{"formula": "hexagonal TaRu7", "sg": "P-6m2", "xc": "r²SCAN", "calculated electronic band gap [eV]": 0.00}
{"formula": "orthorhombic CaGeO3", "sg": "Cmcm", "case": "on the lattice of CaSnO3", "xc": "r2SCAN+SOC", "calculated electronic band gap [eV]": 1.96}